Computed values

Formula, Space group, Functional, Remark, Energy relative to the composition-weighted average of Cs2LiAgBr4 and Cs2LiAgCl4 in their P4mm forms [meV atom⁻¹]
tetragonal Cs2LiAgBr3Cl, "P4mm, #99", hybrid DFT (HSE06), doubtful: the cell and its end members may not have kept one structure, -0.198